Calculated properties

hybrid DFT (HSE06) predicts that layer-ordered wurtzite GaN with Sc on 33.3% of cation sites, all in every second (0001) cation layer (Ga32Sc16N48 periodic cell, no epitaxial constraint, relaxed lattice) (remark: not checked against measurements) has a static dielectric constant perpendicular to c at fixed strain of 10.55 and a static dielectric constant along c at fixed strain of 11.88.